{"formula": "Po2SO3", "sg": "Pn-3m", "xc": "DFT-r2SCAN", "electron band mass [m₀]": 0.15}
{"formula": "Al2SeSi", "sg": "#122", "xc": "DFT-HSE06", "electron band mass [m₀]": 0.35}
{"formula": "InS2Sc", "sg": "#166", "xc": "DFT-r2SCAN", "electron band mass [m₀]": 0.87}
{"formula": "Cd2CsLi2RbTe4", "sg": "#21", "xc": "DFT-r2SCAN", "electron band mass [m₀]": 0.20}
{"formula": "MgPb2S2Se", "sg": "#164", "xc": "r2SCAN+rVV10", "electron band mass [m₀]": 0.28}
{"formula": "HfSr2Te4", "sg": "#55", "xc": "DFT-PBEsol", "remark": "doubtful: the gap is so narrow that the bands may be inverted", "electron band mass [m₀]": 0.36}
{"formula": "Ge2I8KRb3", "sg": "#38", "xc": "DFT-PBEsol", "remark": "doubtful: it relaxed to a cell whose proportions differ from the given one's by over 8%", "electron band mass [m₀]": 0.13}
{"formula": "AgBr4Cs5", "sg": "#139", "xc": "DFT-r2SCAN", "electron band mass [m₀]": 0.45}
{"formula": "BrClH6K4Pd2", "sg": "#44", "xc": "DFT-r2SCAN", "electron band mass [m₀]": 0.73}
{"formula": "Ag2BeS3SnTe", "sg": "#1", "xc": "DFT-PBEsol", "electron band mass [m₀]": 0.12}
{"formula": "Te2As2S", "sg": "R-3m", "case": "sheet, 3 layers", "xc": "DFT (LDA)", "electron band mass [m₀]": 0.08}
{"formula": "Cl2NbSe2", "sg": "#2", "xc": "DFT (LDA)", "electron band mass [m₀]": 1.20}